O loss from adsorbed HCHO to give CH2* and O* on Ru(0001) after preadsorption of 1.9 C5H5 per nm², 1.59 nm² cell / RPBE//rev-vdW-DF2 (remark: the clean surface's cell may differ in width) / change in transition-state energy from the clean surface, with both energies relative to the gas: 0.14 eV